Within HSE06 ΔSCF on r2SCAN geometries, C incorporated on the O sublattice next to Ca incorporated on the Hf sublattice (C_O–Ca_Hf) in monoclinic HfO2 [#14] (charge +2, on the O site with 3 Hf at 2.04 to 2.14 Å, atom: Ca with 6 O at 2.19 to 2.35 Å and 1 C at 2.52 Å, part of the defect) (remark: such values missed their lab check, which had only other elements) is found to have a Ca 2p XPS chemical shift vs. Ca on the Hf site (q = -2) of 1.36 eV.